PbTi2SnO6 [P4/mmm, tetragonal], pressure: 4.5 GPa by PBE+U (remark: doubtful) → average electron effective mass 0.70 mₑ
rock salt magnesium oxide, under biaxial strain of +3% in the (001) plane, other dimensions fixed by GGA-PBEsol → average electron effective mass 0.32 mₑ
zinc blende gallium arsenide [F-43m, cubic], +1.5% shear deformation between [110] and [001] by GGA-PBE → average electron effective mass 0.03 mₑ; vs measured: unstrained GaAs (zincblende, F-43m): electron mass = 0.068 m_e (300 K)
SnGeS2 [Cmc21, orthorhombic] by rev-vdW-DF2 → average electron effective mass 0.31 mₑ
SiO2 [I4/mmm], at 6 GPa by GGA-PBE → average electron effective mass 0.62 mₑ; vs measured: SiO2 (amorphous): electron mass = 0.5 m_e (film, tunnelling effective mass, thermally grown thin oxide, Fowler-Nordheim tunnelling)
BaSrZrTiO6 [Pmm2, orthorhombic] by TPSS → average electron effective mass 0.65 mₑ
Cd5S2Se2Te [I-4m2, tetragonal], [001] axis strained by -4.5%, remaining dimensions unchanged by GGA-PBEsol → average electron effective mass 0.07 mₑ
W3MoS8 [Imm2], -3% uniaxial strain along [100] by GFN1-xTB (tight binding) (remark: doubtful) → average electron effective mass 1.10 mₑ
ScInO3 [Cm] by r²SCAN → average electron effective mass 0.40 mₑ
LiBSiS4 [I-4, tetragonal] by r²SCAN → average electron effective mass 0.47 mₑ
MgCd2ZnO4 [Pm, monoclinic], under biaxial strain of +1.6% in the (100) plane, other dimensions fixed by PBE+D4 → average electron effective mass 0.14 mₑ
KNa2PS4 [I-42m, tetragonal] by LDA → average electron effective mass 0.61 mₑ